First-principles data

Ru(acac)3 on the Si-covered Ru(10$\bar{1}$5) surface (Si coverage 5.9 nm⁻²), 1.69 nm² cell, acac: acetylacetonate / r²SCAN+rVV10//rev-vdW-DF2 (remark: the same calculation in rev-vdW-DF2 missed its lab check on clean surfaces) / adsorbate binding energy (negative = attractive): -2.24 eV